Computed values

crystal  system  functional  remark  outward kinetic energy left to the Ge once it has escaped (estimated after a recoil of 10.96 eV) [eV]
H-Ge(100)(2×1) with one Ge-H bond on each dimer atom  recoil ejection of Ge from the surface, Ge launched straight out along the surface normal, 4×Ge-Ge bonds, 2.72 Å under the highest atom, A = 1.28 nm², T = 0 K  r2SCAN molecular dynamics  not checked against measurements  0.22